We ran band alignment in G0W0 (on r²SCAN's bands) on the (010) surface of Li2SnTeO6 (space group Pnn2) (atoms: as cut) and found that its quasiparticle ionisation energy (IE) from G_0W_0 is 10.27 eV and its G0W0 electron affinity is 5.15 eV.

We ran band alignment in G0W0 (on r²SCAN's bands) on the (101) surface plane of SnGeO2F4 (space group P-1) and found that its quasiparticle ionisation energy (IE) from G_0W_0 is 11.44 eV and its one-shot GW electron affinity at the most stable facet is 6.21 eV.

When the (010) surface plane of Cs2LiGaAs2 (space group Ibam) is calculated with band alignment in G0W0 (on r²SCAN's bands), the quasiparticle ionisation energy (IE) from G_0W_0 is 2.30 eV and the one-shot GW electron affinity at the most stable facet is 0.19 eV.

When the (114) surface plane of BeGeSb2 (space group I-42d) is calculated with band alignment in G0W0 (on r²SCAN's bands), the quasiparticle ionisation energy (IE) from G_0W_0 is 5.14 eV and the one-shot GW electron affinity at the most stable facet is 4.48 eV.

When the (010) surface plane of Zn3IO5F3 (space group Cmmm) is calculated with band alignment in G0W0 (on r²SCAN's bands), the quasiparticle ionisation energy (IE) from G_0W_0 is 9.62 eV and the one-shot GW electron affinity at the most stable facet is 6.65 eV.

We ran band alignment in G0W0 (on r²SCAN's bands) on the (010) surface plane of ZnSbO3F (space group Cm) (remark: a learned potential puts a cut that couldn't be used 0.33 J/m² lower) and found that its quasiparticle ionisation energy (IE) from G_0W_0 is 9.75 eV and its one-shot GW electron affinity at the most stable facet is 6.06 eV.

When the (0001) surface of β-GaS (space group P63/mmc) is calculated with band alignment in G0W0 (on r²SCAN's bands), the quasiparticle ionisation energy (IE) from G_0W_0 is 6.70 eV. Measurements on GaS (P63/mmc) find an ionisation energy of 6.5 eV.

We ran G₀W₀@r²SCAN, with the vacuum from r²SCAN on the (010) surface plane of Ga6SbIO14F2 (space group C2/m) and found that its quasiparticle ionisation energy (IE) from G_0W_0 is 9.70 eV and its G0W0 electron affinity is 6.46 eV.